At the r2SCAN+D3(BJ) level, a free-standing 2D crystal of Sb2SeTe2 (space group C2/m) (2 layers) shows an ionization potential of 4.95 eV.
At the SOGGA level, a neutral native As interstitial in AuAsTe (space group Pnma) (24-atom cell, from the pure elements) (remark: doubtful: it includes the strain energy of another functional's geometry) shows an E_form of 0.69 eV.
According to HSE06, Ni3Cu2Ga (space group Cmmm) (remark: doubtful: it includes the strain energy of another functional's geometry) has a ΔHf of -0.12 eV atom⁻¹.
At the r2SCAN level, a neutral Pd antisite on the Cu site (site 2 of 2) in YPd6Cu6 (space group C2/m) (26-atom cell) shows an average outward relaxation of the first-neighbor shell around the defect of 0.050 Å and a maximum change in position of a host atom of 0.069 Å.
At the PBEsol level, a neutral Sc vacancy in ScCo2 (space group Fd-3m) (24-atom cell) shows a D(E) averaged from about 0.4 eV below to about 0.4 eV above EF of 1.283 states/eV per atom, a spin polarization around the Fermi energy of -38.02 %, a total spin magnetic moment of the cell of 11.75 μB and a highest spin magnetic moment among all atomic sites of 1.033 μB.
According to r2SCAN, Al2GeO5 (space group Cmcm) has a hole conductivity effective mass (directional harmonic mean) of 2.081 m0.
At the GAM level, MgHfZnCd (space group Pmmm) shows a D(E) averaged from about 0.4 eV below to about 0.4 eV above EF of 0.441 states/eV per atom and a ΔH_mix relative to MgHfZn2 (P4/mmm) and MgHfCd2 (P4/mmm) of 27.59 meV atom⁻¹.
At the HSE03 level, a thin (10-10)-oriented layer of Sc6MnAs2 (about 12 Å thick (on the ordered crystal's own axes), with La for the outermost Sc) shows a magnetic moment of 0.12 μ_B/atom.